Computed values

PET-OMAD-S (machine-learned potential) run on Ca2VIr3 in P63/mmc, (10-10) surface, 4.7 Å film finished: γ_surf = 1.52 J m⁻²
GAM run on Al5P2AsSb2 in R3m finished: effective mass of electrons = 0.23 m₀
r²SCAN run on Hg3ZnSeTe3 in Pmm2, In replacing Hg (next to 2 Se and 2 Te), 1 in 12 finished: lattice constant a = 4.524 Å, b-axis length = 8.977 Å, lattice parameter c = 6.407 Å, average of the 4 shortest interatomic distances from the doping site = 2.757 Å, volume change per atom = 1.020 %
MACE-MPA-0 (machine-learned potential) run on Hf3ZrC2Sn2 in P3m1, neutral Zr-on-Hf antisite (site 2 of 3), 32-atom cell, from the pure elements finished: E_f = 0.00 eV
r²SCAN run on MgPtAgGa in F-43m, Cd replacing Mg, 1 in 8 finished: lattice constant a = 6.341 Å, average of the 8 shortest interatomic distances from the doping site = 2.789 Å, volume change per atom = 0.732 %
GGA-PBEsol run on tetragonal AgInSe2 finished: formation energy = -0.37 eV per atom; vs lab value: formation enthalpy = -241.8 kJ/mol
PBEsol+DMFT run on quaternary Heusler CrFeCoGa in F-43m finished: largest local d moment surviving at long times in the paramagnet = 1.906 μB, max. d-shell μ_inst = 2.666 μB
HSE06 run on (10-10) SrTe surface in P63/mmc, 15.9 Å film finished: γ_surf = 0.46 J m⁻²
mBEEF run on MgScHf, (100) slab, about 8 Å thick, with In for the outermost Mg finished: density of states within about 0.2 eV of the Fermi energy = 1.096 states/eV per atom
GGA-PBEsol run on (010) Au3Ge2 surface in P-1, 5.3 Å film finished: γ_surf = 0.59 J m⁻²
MGGAC run on CoPd in P3m1, Li replacing Pd (site 3 of 6), 16.7% Li finished: density of states within about 0.4 eV of the Fermi energy = 0.804 states/eV per atom, spin polarization ratio near the Fermi energy = -62.81 %, M_tot per cell = 12.86 μB, largest on-site spin moment = 2.071 μB
OFR2 run on Sr9In3O2 in P-3m1 finished: density of states within about 0.4 eV of the Fermi energy = 0.802 states/eV per atom
HSE06 run on Y4PdCu2Zn, (11-20) slab, about 7 Å thick ({110} on the underlying cubic axes), with Li for the outermost Cu (remark: doubtful) finished: electron work function = 3.53 eV
LDA+U run on calcite-type FeBO3 finished: largest on-site spin moment = 4.219 μB; vs lab value: ordered moment = 4.7 μB (for Fe, 77 K)
HISS run on Sc3Zr in P-6m2, (11-20) surface, 6.5 Å film finished: electron work function = 3.23 eV
rVV10+U run on (111) Cs2UBr6 surface in Fm-3m, 12.7 Å film finished: largest on-site spin moment = 1.901 μB
r²SCAN run on Sr2Cu4GeAs3 in P-4m2 finished: lattice constant a = 4.246 Å, lattice parameter c = 10.25 Å
HSE06 run on (110) SrY4Rh5 surface in P4/mmm, 7.2 Å film finished: calculated energy band gap = 0.00 eV
PBEsol+SOC run on TaNbVO6 in Cm finished: net magnetization = 0.33 μ_B/atom
HSE06 run on (11-20) YAuSi surface in P-6m2, 10.7 Å film finished: calculated energy band gap = 0.00 eV
HSE06 run on La2Pd4AgSi3 in P-4m2, Cu substituting for Pd (site 2 of 3), 1 in 16 finished: substitution energy = 1.22 eV
HSE06 run on (100) YRhPO surface in P4/nmm, 7.8 Å film (remark: doubtful: it includes the strain energy of another functional's geometry) finished: γ_surf = 1.16 J m⁻²
HSE06 run on Fe3O4 in Fd-3m, Mo substituting for Fe (4-fold site), 1 in 12 (remark: doubtful: it includes the strain energy of another functional's geometry) finished: substitution energy = -5.64 eV
LDA run on Mg4AgIn5, (110) slab, about 9 Å thick, with Sn for the outermost In finished: density of states within about 0.2 eV of the Fermi energy = 0.401 states/eV per atom
GGA-PBEsol run on Mg2Cd3S3Te2 in R3m, (11-20) surface, 4.3 Å film finished: E_vac − E_VBM = 5.92 eV
GGA-PBEsol run on (111) Sc2Ni6B surface in Fm-3m, 13.0 Å film finished: electron work function = 4.52 eV
SevenNet-0 (machine-learned potential) run on Tl2MnCl2Br4 in I4/mmm (remark: without LO-TO splitting) finished: ω_max(Γ) = 383 cm^-1
HSE06 run on (010) TaPt5 surface in Cmmm, 17.7 Å film finished: electron work function = 4.87 eV
GGA-PBEsol run on RbMg4Sb3 in P4/mmm, neutral Sb vacancy (8-fold site), 32-atom cell, from the pure elements finished: E_f = 2.99 eV
r²SCAN run on LaAg2Si2 in I4/mmm, Al replacing Si, 1 in 10 finished: density of states within about 0.4 eV of the Fermi energy = 0.275 states/eV per atom
rMS-RPBEl run on AuCu5Zn2 in Pbam, neutral Zn vacancy, 32-atom cell finished: density of states within about 0.4 eV of the Fermi energy = 0.297 states/eV per atom
HSE06 run on Nb2Mn2Ni2AlGa in P-4m2 finished: calculated energy band gap = 0.00 eV